Computed values

Task: estimate the r2SCAN+D3(BJ) result for Sb4Se4TeS (P2/m, no. 10) (-0.5% biaxial strain parallel to (001)).
Answer: computed E_g 0.28 eV

Q: What does vdW-DF give for Zr2RuVN4 (P3m1, no. 156)?
A: The computed E_g is 0.00 eV.

Task: estimate the HSE06 result for SrSnF6 (P312, no. 149) (strained +5.4% in shear between [11-20] and [1-100]).
Answer: computed E_g 8.01 eV

Task: estimate the HSE06 result for Zr2HfN3 (Immm, no. 71) (in the Zr2NbN3 lattice).
Answer: computed E_g 0.00 eV

Q: What does HSE06 give for AlB2-type YSi2 (strained +1.2% in shear between [0001] and [1-100])?
A: The computed E_g is 0.00 eV.
Measurements on unstrained YSi2 (phase not stated) find a band gap of 0 eV (metallic, no gap).

Task: estimate the r2SCAN+D3(BJ) result for Bi4Se4Br3Cl (Cm).
Answer: computed E_g 1.57 eV

Task: estimate the HSE06 result for LaIr2Al3 (P6/mmm, no. 191).
Answer: computed E_g 0.00 eV

Q: What does rev-vdW-DF2 give for BaCaIr2N2 (P-4m2, no. 115)?
A: The computed E_g is 0.00 eV.

Q: What does r2SCAN give for In3AlSe6 (R3, no. 146) (-1.5% biaxial strain parallel to (0001))?
A: The computed E_g is 0.28 eV.

Task: estimate the DD-r2SCANH result for Mg4Cl3FAt4 (I-42m).
Answer: computed E_g 3.16 eV

Q: What does PBEsol give for Nb4VMo (P-3m1)?
A: The computed E_g is 0.00 eV.

Task: estimate the HISS+SOC result for AgCuSb2 (Amm2, no. 38).
Answer: computed E_g 0.00 eV

Task: estimate the HSE06 result for PdNiInSn (F-43m, no. 216).
Answer: computed E_g 0.00 eV

Q: What does SOGGA11-X give for Al3BP4 (P63mc, no. 186)?
A: The computed E_g is 3.46 eV.

Q: What does r2SCAN+SOC give for LuRhF6 (R-3)?
A: The computed E_g is 2.45 eV.

Q: What does HSEsol give for La2AuZnSi2 (P-6m2, no. 187)?
A: The computed E_g is 0.00 eV.